First-principles data

CTi in Fm$\bar{3}$m, vacancy-assisted Fe migration, occupying the C lattice site, associated with a missing C atom by PBEsol on r²SCAN geometries => μ(Fe) in the lowest-energy state 0 Bohr magnetons
Pt in Fm$\bar{3}$m, Fe impurity on the (111) surface, unreconstructed vicinal (332) surface, close-packed B-type steps (triangular microfacet), terrace width 12.8 Å, Fe adatom in an fcc hollow site on the terrace, one per 8.3 Å of step length by PBEsol => local magnetic moment on Fe 3.3 Bohr magnetons